DFT results

- near-interfacial In DB backed by one O and two P in the HfO2/InP(001) heterostructure (In-terminated substrate), 0.9 Å into the InP from interface 2, the lower cation-terminated (001) face of InP against HfO2, total charge +1, reaction: In-H → bare In + H in a nearby bond: HSE06 (remark: one path at one site in one model; an end point may not be fully relaxed; more than one step, with one saddle converged; not checked against measurements) transition-state energy relative to the neutral passivated site and a hole at the InP valence-band maximum 0.14 eV